Calculated properties

* Al1 Hf2 Ir1 Li2 Pt1 Sn1 (space group R3m), temperature: 300, doping: 20: r²SCAN with spin-orbit coupling electron m*_cond at n = 10²⁰ cm⁻³ and 300 K 2.83 m₀, doping-optimized n-type power factor at 300 K for a 10 fs scattering time 26.6 μW/(cm K²), doping-optimised n-type power factor along the most favourable axis at 300 K for a 10 fs scattering time 34.1 μW/(cm K²), transport effective mass of holes for p = 10²⁰ cm⁻³ at 300 K 1.15 m₀, p-type PF_max (300 K, τ = 10 fs) 39.1 μW/(cm K²), maximum p-type power factor along the best axis at 300 K (τ = 10 fs) 43.0 μW/(cm K²)
* Bi2 Po1 Te2 (space group C2/m), temperature: 300, doping: 20: r²SCAN with spin-orbit coupling electron m*_cond at n = 10²⁰ cm⁻³ and 300 K 0.22 m₀, transport effective mass of holes for p = 10²⁰ cm⁻³ at 300 K 0.14 m₀, p-type PF_max (300 K, τ = 10 fs) 17.6 μW/(cm K²), maximum p-type power factor along the best axis at 300 K (τ = 10 fs) 25.8 μW/(cm K²)